We ran HSE06 on chromium at the silicon position in zinc-blende carborundum (3C polytype, charge 0, spin 1, about Td symmetry, nucleus: Si with 4 C at 1.89 Å, 5.34 Å from the atom with the most spin, mean of 12 alike) (remark: the isotropic part lacks core polarization) and found that its ²⁹Si isotropic hyperfine coupling constant is -0.42 MHz and its ²⁹Si dipolar hyperfine coupling T (A∥ = a_iso + 2T) is -0.09 MHz.
We ran DD-PBE0 on HSE06 geometries on the gold–germanium complex (Au_Si–Ge_Si) in diamond cubic elemental silicon (charge +1, spin 1, about Cs symmetry, nucleus: Si with 3 Si at 2.34 to 2.37 Å and 1 Au at 2.43 Å, 2.43 Å from the atom with the most spin, mean of 2 alike) (remark: the ground state is unsure; the isotropic part lacks core polarization) and found that its ²⁹Si isotropic hyperfine coupling constant is -31.4 MHz and its ²⁹Si dipolar hyperfine coupling T (A∥ = a_iso + 2T) is -13.2 MHz.